LDA gives HfTiSSe2Te (Pm) (+4.5% shear strain between [001] and [010]) (remark: doubtful: the cells may differ in a second way, such as a distortion that only some of them made, so their differences needn't come from the stated change) an electronic density of states near the Fermi level (within about 0.2 eV) of 0.176 states/eV per atom.
HSE06 predicts that ordered Cd$_{0.2}$Hg$_{0.8}$Te (I$\bar{4}$, #82) has a cell volume per atom of 35.3 Å^3/atom.
HSE06 gives BaF$_{6}$PbSr (Imm2, #44) (uniaxial strain ε = -1% along [100]) a calculated E$_{g}$^dir of 6.781 eV, an elastic strain energy of 0.485 meV atom⁻¹ and an axial stress under uniaxial loading (tensile positive) of -0.680 GPa.
r2SCAN predicts that Al$_{6}$CuRu$_{2}$ (C2/m, #12) (ordered C2/m structure) has a volumetric mass density of 4.800 g/cc, a mean distance to the closest neighbouring atom of 2.505 angstrom, a unit cell dimension a of 7.112 angstrom, a b of 12.32 angstrom, a lattice parameter c of 7.150 angstrom and a ∠(a, c) of the conventional cell of 109.2 degrees.
r2SCAN predicts that Ba$_{5}$OP$_{2}$Se (P4/mmm, #123) has a directional harmonic mean hole mass ⟨1/m$_{h}$*⟩⁻¹ of 0.389 m₀, a Voigt–Reuss–Hill shear modulus of 23.46 GPa, an E$_{VRH}$ of 59.10 GPa, an elastic constant C$_{11}$ of 85.21 GPa and an elastic constant C$_{12}$ of 17.97 GPa.
PBEsol gives AgBiTe2 (R3m) a heat of formation of 0.05 eV atom⁻¹.
SevenNet-l3i5+D3(BJ) (machine-learned potential) gives ordered InSe$_{0.5}$S$_{0.5}$ (P$\bar{6}$m2, #187) (+2% (0001) biaxial strain) an elastic strain energy of 6.206 meV atom⁻¹ and a direction-averaged in-plane stress σ$_{ip}$ (positive for tension) of 1.714 GPa.
Stillinger-Weber (force field) predicts that a freestanding sheet of tungsten disulphide (isotropic in-plane strain of +0.5%) (remark: without LO-TO splitting) has a maximum zone-center phonon frequency (no LO-TO splitting) of 486 cm⁻¹.
r2SCAN predicts that AgHoO$_{2}$ (R$\bar{3}$m, #166) (using the NaHoO$_{2}$ cell parameters) has a calculated energy gap of 1.16 eV.
MS2 predicts that Ag$_{3}$Ni (P4/nmm, #129) (using the NiPt$_{3}$ cell parameters) has a magnetic moment per atom of 0.12 μB/atom.
HSE06 gives BiTi$_{2}$VZr$_{4}$ (Amm2, #38) a cell volume per atom of 20.5 Å^3/atom.
WC gives ordered K$_{2}$CuP$_{0.5}$Sb$_{0.5}$ (Amm2, #38) a calculated E$_{g}$^dir of 1.154 eV.
CAM-B3LYP+SOC gives LuTe$_{2}$Tl (P6$_{3}$/mmc, #194) a cell volume per atom of 35.1 Å^3/atom.
PBEsol predicts that Ba$_{2}$O$_{5}$P$_{2}$ (P4/mmm, #123) (using the Ba$_{2}$V$_{2}$O$_{5}$ cell parameters) has an electronic density of states near the Fermi level (within about 0.2 eV) of 0.118 states/eV per atom.
MS-B86bl gives Nb$_{3}$Ni$_{4}$Ru$_{5}$ (Pmmm, #47) a calculated energy gap of 0.00 eV.
PBEsol gives Al$_{2}$CuIr$_{2}$Ni (P4mm, #99) an electronic density of states near the Fermi level (within about 0.4 eV) of 0.541 states/eV per atom.